Relaxed structures from a DFT study of these cases:
- H2 adsorbed on Cu2O(100) with 5.6 bridging OH per nm² (a model of copper's native oxide), carrying the product of Ru(C6H6)(chd) → C12H13Ru* + H* (by C-H scission, and then H2O leaves to the gas, taking the surface's OH with it)
- the reaction Ru(chd)(C6H5)* + H2 → Ru(C6H5)(H2)* + chd (with the co-reactant's H-H bond parted) on Cu2O(100) with 5.6 bridging OH per nm² (a model of copper's native oxide), carrying the product of Ru(C6H6)(chd) → C12H13Ru* + H* (by C-H scission, and then H2O leaves to the gas, taking the surface's OH with it)
- the reaction Ru(chd)(C6H5)* + H2 → RuH(C6H5)(chd·H)* on Cu2O(100) with 5.6 bridging OH per nm² (a model of copper's native oxide), carrying the product of Ru(C6H6)(chd) → C12H13Ru* + H* (by C-H scission, and then H2O leaves to the gas, taking the surface's OH with it)

They can include metastable forms and reference structures, such as a clean host or a free molecule. Learned potentials proposed many of the starting structures, and made any amorphous part.

A slab (C12Cu64H28O39Ru), relaxed in r2SCAN+rVV10 with the first 56 atoms held:
144
Lattice="11.9648 0 0 0 11.9648 0 0 0 30" pbc="T T F"
H 2.984 0.804 6.008
H 8.967 0.816 6.012
H 5.975 3.802 6.002
H 11.955 3.81 6.005
H 2.991 6.791 6.003
H 8.97 6.787 6
H -0.001 9.783 6.015
H 5.982 9.79 6.003
O 5.976 2.989 6.521
O 11.957 2.994 6.521
O 2.989 5.976 6.522
O 8.971 5.975 6.521
O 5.98 8.975 6.521
O 11.962 8.967 6.53
O 2.984 11.954 6.526
O 8.966 11.963 6.525
Cu 1.565 0.014 7.71
Cu 4.402 0.014 7.711
Cu 7.549 0.019 7.712
Cu 10.384 0.017 7.71
Cu 1.411 3.013 7.706
Cu 4.558 3.011 7.706
Cu 7.394 3.013 7.707
Cu 10.54 3.014 7.707
Cu 1.57 6.001 7.706
Cu 4.406 5.999 7.708
Cu 7.552 5.999 7.706
Cu 10.388 6.001 7.708
Cu 1.416 8.988 7.714
Cu 4.563 8.997 7.706
Cu 7.397 8.995 7.708
Cu 10.542 8.988 7.713
O 5.975 0.001 8.656
O 2.984 2.988 8.651
O 8.967 2.99 8.653
O 5.98 5.982 8.652
O 11.962 5.983 8.652
O 2.992 8.972 8.655
O 8.968 8.971 8.656
O 11.957 11.963 8.655
Cu 2.983 1.487 9.714
Cu 5.978 1.505 9.71
Cu 8.969 1.488 9.714
Cu 11.958 1.503 9.708
Cu 2.985 4.491 9.708
Cu 5.98 4.481 9.716
Cu 8.97 4.493 9.71
Cu 11.96 4.482 9.714
Cu 2.989 7.469 9.715
Cu 5.978 7.486 9.708
Cu 8.969 7.469 9.718
Cu 11.961 7.485 9.71
Cu 2.986 10.476 9.71
Cu 5.977 10.464 9.717
Cu 8.969 10.476 9.71
Cu 11.958 10.46 9.715
O 0 2.99 10.783
O 6.006 2.989 10.795
O 2.999 5.976 10.789
O 9.027 5.976 10.789
O 0 8.973 10.794
O 5.873 8.971 10.782
O 2.959 11.961 10.793
O 8.998 11.963 10.793
Cu 1.496 2.974 11.847
Cu 4.512 5.946 11.839
Cu 7.522 5.951 11.84
Cu 7.396 8.963 11.801
Cu 10.449 8.976 11.838
Cu 7.487 11.961 11.846
Cu 4.506 2.961 11.86
Cu 7.505 2.959 11.87
Cu 10.491 2.965 11.875
Cu 1.528 6.023 11.89
Cu 10.522 6.009 11.866
Cu 1.437 8.946 11.941
Cu 4.4 8.963 11.889
Cu 1.491 11.913 11.9
Cu 10.489 11.934 11.881
Cu 4.457 11.954 11.859
O 8.904 8.982 12.837
O 2.993 2.943 12.907
O 9.004 2.939 12.946
O 6.024 5.924 12.896
O 5.975 11.958 12.897
O 0.039 6.113 12.954
O 2.934 8.929 13.005
O 0.006 11.845 12.974
Cu 0.05 4.496 13.806
Cu 3.249 7.314 13.847
Cu 8.94 7.398 13.782
Cu 6.028 7.515 13.824
Cu 11.693 7.795 13.762
Cu 6.003 10.384 13.842
Cu 8.878 10.563 13.787
Cu 3.02 1.387 13.882
Cu 9.038 1.377 13.91
Cu 0.05 1.482 13.871
Cu 6.037 1.547 13.873
Cu 6.071 4.353 13.854
Cu 3.159 4.499 13.865
Cu 9.011 4.523 13.87
Cu 11.776 10.257 13.94
Cu 3.044 10.521 13.918
O 0.064 3.02 14.901
O 8.901 5.986 14.98
O 5.995 8.945 15.003
O 6.058 2.955 15.069
O 3.335 5.902 15.051
O 8.971 11.904 15.052
O 3.032 11.951 15.089
H 1.784 8.306 15.39
C 11.653 8.954 15.386
H 0.841 3.048 15.473
H 4.212 5.858 15.453
H 6.799 8.953 15.537
H 9.817 11.757 15.546
H 3.853 -0.001 15.597
H 6.889 2.944 15.563
H 9.647 6.055 15.595
C 0.805 8.142 15.837
H 9.5 9.224 15.805
C 10.431 8.796 16.175
H 10.471 1.891 16.522
H 0.902 1.194 16.569
Ru 11.682 10.613 16.612
C 0.672 7.152 16.798
H 1.529 6.532 17.032
C 0.149 0.691 17.172
C 10.338 7.783 17.162
H 8.867 0.558 17.51
C 10.844 1.463 17.456
C 11.41 6.961 17.454
H 9.387 7.628 17.662
C 9.791 0.541 18.092
H 11.067 2.318 18.109
C 0.652 11.715 18.118
H 11.306 6.176 18.194
C 10.311 11.087 18.172
H 1.709 11.539 18.285
H 9.563 10.33 18.393
C 11.629 10.839 18.675
H 9.528 0.876 19.104
H 11.897 9.999 19.305

A slab (C6Cu64H22O39Ru), relaxed in r2SCAN+rVV10 with the first 56 atoms held:
132
Lattice="11.9648 0 0 0 11.9648 0 0 0 30" pbc="T T F"
H 2.984 0.804 6.008
H 8.967 0.816 6.012
H 5.975 3.802 6.002
H 11.955 3.81 6.005
H 2.991 6.791 6.003
H 8.97 6.787 6
H -0.001 9.783 6.015
H 5.982 9.79 6.003
O 5.976 2.989 6.521
O 11.957 2.994 6.521
O 2.989 5.976 6.522
O 8.971 5.975 6.521
O 5.98 8.975 6.521
O 11.962 8.967 6.53
O 2.984 11.954 6.526
O 8.966 11.963 6.525
Cu 1.565 0.014 7.71
Cu 4.402 0.014 7.711
Cu 7.549 0.019 7.712
Cu 10.384 0.017 7.71
Cu 1.411 3.013 7.706
Cu 4.558 3.011 7.706
Cu 7.394 3.013 7.707
Cu 10.54 3.014 7.707
Cu 1.57 6.001 7.706
Cu 4.406 5.999 7.708
Cu 7.552 5.999 7.706
Cu 10.388 6.001 7.708
Cu 1.416 8.988 7.714
Cu 4.563 8.997 7.706
Cu 7.397 8.995 7.708
Cu 10.542 8.988 7.713
O 5.975 0.001 8.656
O 2.984 2.988 8.651
O 8.967 2.99 8.653
O 5.98 5.982 8.652
O 11.962 5.983 8.652
O 2.992 8.972 8.655
O 8.968 8.971 8.656
O 11.957 11.963 8.655
Cu 2.983 1.487 9.714
Cu 5.978 1.505 9.71
Cu 8.969 1.488 9.714
Cu 11.958 1.503 9.708
Cu 2.985 4.491 9.708
Cu 5.98 4.481 9.716
Cu 8.97 4.493 9.71
Cu 11.96 4.482 9.714
Cu 2.989 7.469 9.715
Cu 5.978 7.486 9.708
Cu 8.969 7.469 9.718
Cu 11.961 7.485 9.71
Cu 2.986 10.476 9.71
Cu 5.977 10.464 9.717
Cu 8.969 10.476 9.71
Cu 11.958 10.46 9.715
O 8.877 0 10.783
O 0.013 2.991 10.786
O 5.991 2.99 10.793
O 2.947 5.975 10.791
O 9.041 5.978 10.794
O 0.017 8.966 10.799
O 5.993 8.972 10.783
O 3.001 11.963 10.792
Cu 1.516 2.957 11.839
Cu 4.479 5.96 11.816
Cu 7.532 5.979 11.841
Cu 1.483 11.903 11.829
Cu 10.412 11.907 11.785
Cu 4.438 0.006 11.938
Cu 7.417 0.013 11.901
Cu 4.501 2.956 11.867
Cu 7.49 3.004 11.86
Cu 10.492 2.988 11.862
Cu 1.489 6.038 11.921
Cu 10.518 6.038 11.898
Cu 1.518 8.966 11.874
Cu 4.508 8.99 11.855
Cu 7.481 8.976 11.855
Cu 10.497 8.986 11.894
O 11.911 11.775 12.809
O 2.999 2.905 12.92
O 8.993 3.024 12.921
O 6.003 5.971 12.854
O 3.031 8.999 12.933
O 8.968 9 12.928
O 5.939 0.026 13.001
O 0.012 6.129 13.021
Cu 0.043 1.361 13.834
Cu 6.054 4.423 13.843
Cu 0.069 4.485 13.834
Cu 3.07 4.495 13.834
Cu 3.171 7.353 13.765
Cu 6.001 7.535 13.822
Cu 0.152 10.182 13.849
Cu 8.959 10.599 13.836
Cu 2.769 1.356 13.888
Cu 9.047 1.448 13.86
Cu 6.058 1.607 13.918
Cu 9.066 4.596 13.872
Cu 9.014 7.428 13.877
Cu 5.99 10.397 13.904
Cu 2.887 10.598 13.859
Cu 0.005 7.729 13.997
O 0.277 2.937 14.799
O 9.09 0.033 15.043
O 3.157 5.944 14.973
O 5.969 8.936 15.035
O 6.078 3.044 15.076
O 9.064 6.012 15.067
O 2.613 11.943 15.168
H 9.985 0.009 15.425
C 0.232 8.961 15.448
H 11.873 0.307 15.499
H 3.989 5.912 15.461
H 9.91 6.043 15.532
H 2.382 8.593 15.548
H 6.914 3.057 15.558
H 6.779 8.922 15.56
H 11.834 2.895 15.67
H 3.325 0.039 15.813
H 10.177 9.712 15.819
C 1.523 8.972 16.098
C 11.175 9.612 16.24
Ru 0.801 11.123 16.232
H 0.903 0.515 17.069
C 1.758 9.412 17.419
C 11.387 10.126 17.548
H 2.754 9.348 17.839
C 0.719 10.047 18.13
H 10.572 10.602 18.078
H 0.9 10.464 19.112

A slab (C12Cu64H28O39Ru), relaxed in r2SCAN+rVV10 with the first 56 atoms held:
144
Lattice="11.9648 0 0 0 11.9648 0 0 0 30" pbc="T T F"
H 2.984 0.804 6.008
H 8.967 0.816 6.012
H 5.975 3.802 6.002
H 11.955 3.81 6.005
H 2.991 6.791 6.003
H 8.97 6.787 6
H -0.001 9.783 6.015
H 5.982 9.79 6.003
O 5.976 2.989 6.521
O 11.957 2.994 6.521
O 2.989 5.976 6.522
O 8.971 5.975 6.521
O 5.98 8.975 6.521
O 11.962 8.967 6.53
O 2.984 11.954 6.526
O 8.966 11.963 6.525
Cu 1.565 0.014 7.71
Cu 4.402 0.014 7.711
Cu 7.549 0.019 7.712
Cu 10.384 0.017 7.71
Cu 1.411 3.013 7.706
Cu 4.558 3.011 7.706
Cu 7.394 3.013 7.707
Cu 10.54 3.014 7.707
Cu 1.57 6.001 7.706
Cu 4.406 5.999 7.708
Cu 7.552 5.999 7.706
Cu 10.388 6.001 7.708
Cu 1.416 8.988 7.714
Cu 4.563 8.997 7.706
Cu 7.397 8.995 7.708
Cu 10.542 8.988 7.713
O 5.975 0.001 8.656
O 2.984 2.988 8.651
O 8.967 2.99 8.653
O 5.98 5.982 8.652
O 11.962 5.983 8.652
O 2.992 8.972 8.655
O 8.968 8.971 8.656
O 11.957 11.963 8.655
Cu 2.983 1.487 9.714
Cu 5.978 1.505 9.71
Cu 8.969 1.488 9.714
Cu 11.958 1.503 9.708
Cu 2.985 4.491 9.708
Cu 5.98 4.481 9.716
Cu 8.97 4.493 9.71
Cu 11.96 4.482 9.714
Cu 2.989 7.469 9.715
Cu 5.978 7.486 9.708
Cu 8.969 7.469 9.718
Cu 11.961 7.485 9.71
Cu 2.986 10.476 9.71
Cu 5.977 10.464 9.717
Cu 8.969 10.476 9.71
Cu 11.958 10.46 9.715
O 6.037 2.991 10.793
O 11.958 2.99 10.783
O 2.948 5.977 10.792
O 9.019 5.972 10.795
O 0.013 8.973 10.789
O 5.89 8.97 10.777
O 2.925 11.962 10.794
O 9.039 11.963 10.793
Cu 4.462 0.008 11.811
Cu 1.51 2.992 11.814
Cu 4.521 2.996 11.835
Cu 7.505 5.945 11.839
Cu 4.461 5.959 11.845
Cu 7.41 8.935 11.797
Cu 10.455 8.967 11.822
Cu 7.507 11.954 11.809
Cu 10.504 2.942 11.9
Cu 7.533 2.959 11.876
Cu 10.502 6.032 11.891
Cu 1.481 6.06 11.907
Cu 1.474 8.992 11.909
Cu 4.418 8.966 11.879
Cu 1.471 11.889 11.929
Cu 10.499 11.904 11.924
O 8.919 8.895 12.831
O 5.989 11.961 12.843
O 3.004 3.008 12.873
O 5.988 5.94 12.878
O 9.02 2.902 12.978
O 0.001 6.173 13.002
O 2.955 8.986 12.995
O 11.963 11.824 13.04
Cu 3.16 1.45 13.835
Cu 0.206 1.529 13.782
Cu 6.031 1.565 13.811
Cu 6.025 4.377 13.843
Cu 0.156 4.547 13.829
Cu 8.904 7.311 13.776
Cu 5.989 7.515 13.826
Cu 11.861 7.867 13.817
Cu 5.991 10.375 13.787
Cu 8.793 10.476 13.762
Cu 8.876 1.316 13.899
Cu 9.018 4.495 13.889
Cu 3.051 4.563 13.854
Cu 3.095 7.39 13.891
Cu 3.21 10.576 13.875
Cu 11.771 10.255 14.053
O 0.449 3.036 14.832
O 3.347 0.046 15.028
O 6.026 2.96 15.033
O 8.951 5.943 15.034
O 5.957 8.955 14.988
O 8.663 11.825 15.022
O 3.096 5.964 15.061
H 4.228 0.077 15.423
H 6.855 2.958 15.528
H 9.778 6.017 15.528
C 11.738 8.93 15.462
H 6.76 8.969 15.522
H 3.925 5.937 15.554
H 9.411 11.678 15.621
H 11.912 2.989 15.653
H 9.56 8.84 15.661
H 10.924 0.964 15.817
H 1.916 9.17 15.78
H 1.401 0.433 16.148
C 10.504 8.808 16.201
C 0.964 8.973 16.265
C 11.314 0.609 16.772
C 0.737 0.357 17.006
Ru 11.573 10.484 17.215
C 10.479 8.569 17.595
C 0.957 8.781 17.669
C 10.453 0.234 17.842
H 9.372 0.293 17.769
H 9.533 8.457 18.112
H 1.881 8.816 18.229
C 1.365 0.749 18.326
H 1.578 1.827 18.329
C 11.688 8.574 18.328
H 2.333 0.249 18.414
C 11.158 11.653 18.964
H 11.664 8.47 19.405
C 0.444 0.363 19.49
H 10.543 11.171 19.723
H 0.167 1.242 20.086
H 0.952 11.644 20.174

A slab (C6Cu64H22O39Ru), relaxed in r2SCAN+rVV10 with the first 56 atoms held:
132
Lattice="11.9648 0 0 0 11.9648 0 0 0 30" pbc="T T F"
H 2.984 0.804 6.008
H 8.967 0.816 6.012
H 5.975 3.802 6.002
H 11.955 3.81 6.005
H 2.991 6.791 6.003
H 8.97 6.787 6
H -0.001 9.783 6.015
H 5.982 9.79 6.003
O 5.976 2.989 6.521
O 11.957 2.994 6.521
O 2.989 5.976 6.522
O 8.971 5.975 6.521
O 5.98 8.975 6.521
O 11.962 8.967 6.53
O 2.984 11.954 6.526
O 8.966 11.963 6.525
Cu 1.565 0.014 7.71
Cu 4.402 0.014 7.711
Cu 7.549 0.019 7.712
Cu 10.384 0.017 7.71
Cu 1.411 3.013 7.706
Cu 4.558 3.011 7.706
Cu 7.394 3.013 7.707
Cu 10.54 3.014 7.707
Cu 1.57 6.001 7.706
Cu 4.406 5.999 7.708
Cu 7.552 5.999 7.706
Cu 10.388 6.001 7.708
Cu 1.416 8.988 7.714
Cu 4.563 8.997 7.706
Cu 7.397 8.995 7.708
Cu 10.542 8.988 7.713
O 5.975 0.001 8.656
O 2.984 2.988 8.651
O 8.967 2.99 8.653
O 5.98 5.982 8.652
O 11.962 5.983 8.652
O 2.992 8.972 8.655
O 8.968 8.971 8.656
O 11.957 11.963 8.655
Cu 2.983 1.487 9.714
Cu 5.978 1.505 9.71
Cu 8.969 1.488 9.714
Cu 11.958 1.503 9.708
Cu 2.985 4.491 9.708
Cu 5.98 4.481 9.716
Cu 8.97 4.493 9.71
Cu 11.96 4.482 9.714
Cu 2.989 7.469 9.715
Cu 5.978 7.486 9.708
Cu 8.969 7.469 9.718
Cu 11.961 7.485 9.71
Cu 2.986 10.476 9.71
Cu 5.977 10.464 9.717
Cu 8.969 10.476 9.71
Cu 11.958 10.46 9.715
O 3.031 -0.001 10.783
O 8.956 0 10.791
O 0.029 2.99 10.782
O 5.94 2.992 10.793
O 2.914 5.977 10.79
O 9.029 5.977 10.796
O 6.017 8.97 10.792
O 11.896 8.965 10.794
Cu 7.457 2.984 11.83
Cu 10.5 2.952 11.839
Cu 4.434 5.985 11.825
Cu 7.502 5.973 11.821
Cu 4.496 8.967 11.828
Cu 1.525 11.903 11.827
Cu 10.478 11.925 11.814
Cu 4.519 0.006 11.861
Cu 7.471 0.004 11.867
Cu 1.498 2.972 11.876
Cu 4.453 2.99 11.88
Cu 1.452 6.025 11.915
Cu 10.493 6.035 11.921
Cu 1.424 8.988 11.873
Cu 7.487 9.021 11.903
Cu 10.411 8.979 11.892
O 5.97 5.979 12.839
O 0.017 11.782 12.839
O 8.982 2.952 12.861
O 2.975 8.996 12.864
O 5.997 0.009 12.957
O 2.966 2.981 12.967
O 11.959 6.105 13.039
O 8.952 9.044 13.025
Cu 5.936 4.432 13.828
Cu 8.94 4.513 13.818
Cu 8.822 7.342 13.761
Cu 2.995 7.445 13.844
Cu 5.993 7.531 13.822
Cu 11.726 10.166 13.811
Cu 3.179 10.553 13.814
Cu 11.955 1.337 13.899
Cu 3.071 1.401 13.893
Cu 8.788 1.438 13.872
Cu 5.958 1.608 13.874
Cu 0.011 4.454 13.851
Cu 2.977 4.576 13.877
Cu 5.975 10.373 13.865
Cu 0.044 7.733 13.971
Cu 8.923 10.598 14.045
O 0.121 2.922 14.862
O 5.884 3.043 15.047
O 8.846 5.931 14.994
O 2.955 6.027 15.021
O 5.948 8.931 15.032
O 8.502 0.084 15.097
O 3.195 11.929 15.053
C 11.746 8.955 15.431
H 4.052 0 15.496
H 11.593 0.342 15.485
H 9.675 5.967 15.488
H 11.511 2.893 15.633
H 6.684 3.064 15.587
H 3.744 6.027 15.575
H 9.672 8.278 15.629
H 6.753 8.935 15.564
H 1.694 9.982 15.677
H 9.016 0.237 15.93
C 10.481 8.799 16.136
C 0.736 9.754 16.138
Ru 10.844 11.018 16.132
H 10.347 0.378 16.917
C 10.236 9.246 17.447
C 0.463 10.349 17.402
H 9.289 9.04 17.928
H 1.2 11.001 17.853
C 11.186 10.1 18.054
H 10.979 10.555 19.014

A slab (C6Cu64H22O39Ru), relaxed in r2SCAN+rVV10 with the first 56 atoms held:
132
Lattice="11.9648 0 0 0 11.9648 0 0 0 30" pbc="T T F"
H 2.984 0.804 6.008
H 8.967 0.816 6.012
H 5.975 3.802 6.002
H 11.955 3.81 6.005
H 2.991 6.791 6.003
H 8.97 6.787 6
H -0.001 9.783 6.015
H 5.982 9.79 6.003
O 5.976 2.989 6.521
O 11.957 2.994 6.521
O 2.989 5.976 6.522
O 8.971 5.975 6.521
O 5.98 8.975 6.521
O 11.962 8.967 6.53
O 2.984 11.954 6.526
O 8.966 11.963 6.525
Cu 1.565 0.014 7.71
Cu 4.402 0.014 7.711
Cu 7.549 0.019 7.712
Cu 10.384 0.017 7.71
Cu 1.411 3.013 7.706
Cu 4.558 3.011 7.706
Cu 7.394 3.013 7.707
Cu 10.54 3.014 7.707
Cu 1.57 6.001 7.706
Cu 4.406 5.999 7.708
Cu 7.552 5.999 7.706
Cu 10.388 6.001 7.708
Cu 1.416 8.988 7.714
Cu 4.563 8.997 7.706
Cu 7.397 8.995 7.708
Cu 10.542 8.988 7.713
O 5.975 0.001 8.656
O 2.984 2.988 8.651
O 8.967 2.99 8.653
O 5.98 5.982 8.652
O 11.962 5.983 8.652
O 2.992 8.972 8.655
O 8.968 8.971 8.656
O 11.957 11.963 8.655
Cu 2.983 1.487 9.714
Cu 5.978 1.505 9.71
Cu 8.969 1.488 9.714
Cu 11.958 1.503 9.708
Cu 2.985 4.491 9.708
Cu 5.98 4.481 9.716
Cu 8.97 4.493 9.71
Cu 11.96 4.482 9.714
Cu 2.989 7.469 9.715
Cu 5.978 7.486 9.708
Cu 8.969 7.469 9.718
Cu 11.961 7.485 9.71
Cu 2.986 10.476 9.71
Cu 5.977 10.464 9.717
Cu 8.969 10.476 9.71
Cu 11.958 10.46 9.715
O 3.072 -0.001 10.785
O 5.958 2.99 10.795
O 11.963 2.991 10.783
O 2.918 5.977 10.789
O 9.036 5.975 10.798
O 5.919 8.971 10.783
O 11.94 8.968 10.795
O 8.972 11.963 10.791
Cu 7.468 2.973 11.844
Cu 10.468 2.958 11.842
Cu 4.432 5.967 11.83
Cu 7.502 5.953 11.819
Cu 7.423 8.958 11.827
Cu 1.555 11.917 11.816
Cu 10.485 11.918 11.838
Cu 4.547 0.012 11.886
Cu 7.517 -0.001 11.91
Cu 1.475 2.971 11.87
Cu 4.467 2.994 11.874
Cu 10.507 6.049 11.92
Cu 1.466 6.054 11.919
Cu 1.443 9.004 11.909
Cu 4.439 8.97 11.871
Cu 10.433 8.96 11.859
O 5.966 5.952 12.839
O 0.051 11.816 12.83
O 8.972 2.93 12.902
O 2.965 2.982 12.937
O 8.906 8.943 12.898
O 6.028 0.019 12.989
O 0.013 6.174 13.039
O 2.957 9.005 12.955
Cu 6.01 4.408 13.834
Cu 8.963 4.512 13.834
Cu 11.928 4.518 13.832
Cu 8.855 7.304 13.758
Cu 5.991 7.513 13.81
Cu 11.685 10.236 13.846
Cu 8.967 10.546 13.827
Cu 3.105 1.423 13.888
Cu 9.069 1.368 13.872
Cu 11.87 1.39 13.865
Cu 6.071 1.601 13.919
Cu 2.974 4.562 13.87
Cu 3.008 7.426 13.889
Cu 6.05 10.379 13.888
Cu 3.19 10.579 13.867
Cu 11.92 7.784 14.006
O 11.721 2.985 14.822
O 8.867 5.929 15.018
O 2.973 5.989 15.044
O 6.012 8.915 15.024
O 3.24 0.015 15.074
O 6.059 3.037 15.081
O 9.117 11.924 15.12
C 11.643 9.033 15.442
H 4.106 0.051 15.499
H 11.784 0.375 15.499
H 9.693 5.969 15.519
H 6.828 8.859 15.536
H 0.277 2.941 15.631
H 6.897 3.103 15.555
H 3.773 5.974 15.583
H 9.529 8.512 15.592
H 8.372 0.003 15.727
H 1.636 9.976 15.743
C 10.368 8.96 16.124
C 0.665 9.781 16.192
Ru 10.928 11.161 16.209
H 10.758 0.554 17.031
C 10.133 9.393 17.447
C 0.445 10.295 17.497
H 9.162 9.25 17.905
H 1.228 10.854 17.991
C 11.14 10.12 18.116
H 10.953 10.537 19.097
